DFT results

## Mg5Al7O16(001) [P2/m]
r2SCAN results
remark: on the AlO2 side of (001), nearest to O
dissociation barrier of adsorbed CH4 (r2SCAN): 0.54 eV
activation barrier Ea for dissociative adsorption of CH4(g) calculated with the r2SCAN functional: 0.442 eV
transition-state energy ETS for dissociative adsorption of CH4 (r²SCAN): 0.44 eV

## KAgSn3(101) [I4mm]
r2SCAN results
remark: on the second side of (101), C next to Sn, H to Ag and Sn
dissociation barrier of adsorbed CH4 (r2SCAN): 2.42 eV
activation barrier Ea for dissociative adsorption of CH4(g) calculated with the r2SCAN functional: 2.309 eV
transition-state energy ETS for dissociative adsorption of CH4 (r²SCAN): 2.31 eV